Calculated properties

Crystal & Functional & Activation barrier E_a for the diffusion jump [eV] \\
\hline
Si⁰–Si³⁺–O diffusion step of silicon at the interface between (110)-oriented silicon and SiO2 (structural model G, entry 7, 2.42 Å Si–Si separation, 128° Si–O–Si angle) under a strain of -3.0% & PET-MAD (a learned potential) & 0.98 \\